DFT results

We ran DFT-PBEsol on Y₄AuCu₂Zn (101̄0) [R3̄m] (4.3-Å-thick slab) and found that its WF is 3.14 eV.

When the (0001) surface of Y2Pt6P [R-3m] (11.3 Å film) is calculated with N12, the WF is 4.43 eV.

We ran DFT-PBEsol on a (001)-cut slab of NiFe₂Se₄ (roughly 10 Å in thickness, outermost Se sites occupied by Te) and found that its WF is 4.60 eV.

We ran WC on MgTiAu₄ (010) [Cmmm] (17.2-Å-thick slab) and found that its WF is 4.99 eV.

We ran DFT-HSE06 on the (110) surface of RhCoZnAl [F-43m] (6.2 Å film) and found that its WF is 4.68 eV.

We ran DFT-PBEsol on Hf₄GePN₂ (112̄0) [P6̄m2] (8.2-Å-thick slab) and found that its WF is 3.58 eV.

When the (100) surface of BaRu2Ge2 [Fddd] (11.0 Å film) is calculated with r2SCAN+SOC, the WF is 3.71 eV.

When YScGe₂ (010) [Pmc2₁] (11.1-Å-thick slab) is calculated with DFT-HSE06, the WF is 3.51 eV.

When BaMnRuP₂ (100) [I4̄m2] (7.8-Å-thick slab) is calculated with WC, the WF is 3.46 eV.

When the (001) surface of YScPd [Pnma] (4.2 Å film) is calculated with WC, the WF is 1.77 eV.

When V₅Ru₂ (100) [C2/m] (4.6-Å-thick slab) is calculated with DFT-PBEsol, the WF is 4.12 eV.

We ran DFT-r2SCAN on the (11-20) surface of Rh3Cu [R-3m] (8.0 Å film) and found that its WF is 4.38 eV.

When BaRh₂Zn (101̄0) [R3̄m] (7.7-Å-thick slab) is calculated with DFT-PBEsol, the WF is 3.49 eV.

When the (110) surface of Y5Au4Al [P4/mmm] (10.1 Å film) is calculated with DFT-HSE06, the WF is 3.39 eV.

When NiS₂ (100) [Pnnm] (9.0-Å-thick slab) is calculated with DFT (LDA), the WF is 5.08 eV.

We ran r2SCAN+D3(BJ)-ATM on a neutral S vacancy defect (Vac_S) (site 5 of 8) in a sheet of HfNbSn₂S₈ (36-atom supercell) and found that its WF is 5.48 eV.

We ran DFT-r2SCAN on Hf₅MoN₆ (101̄0) [P6̄2m] (4.6-Å-thick slab) and found that its WF is 3.83 eV.

We ran DFT-HSE06 on the (101) surface of Fe2Ni3Cu [P4/mmm] (12.1 Å film) and found that its WF is 4.08 eV.

We ran optB86b-vdW on neutral Ag on the Nb site (Ag_Nb) in a sheet of TaNbAgS₄ (28-atom supercell) (remark: doubtful) and found that its WF is 5.59 eV.

When PtPd₅ (010) [C2/m] (12.4-Å-thick slab) is calculated with DFT-r2SCAN, the WF is 4.88 eV.

We ran DFT-PBEsol on a (001)-cut slab of WCr (t_film ≈ 13 Å, surface ∥ parent {110}_cubic) and found that its WF is 4.92 eV.

When Ta₃W₂Mo₂ (100) [P1̄] (8.1-Å-thick slab) is calculated with DFT-r2SCAN, the WF is 4.00 eV.

When LaPdAgSn₂ (100) [P4/nmm] (4.6-Å-thick slab) is calculated with DFT-HSE06, the WF is 4.20 eV.

We ran DFT-HSE06 on Ti₅GeSb₂ (101) [I4/mcm] (9.2-Å-thick slab) and found that its WF is 3.90 eV.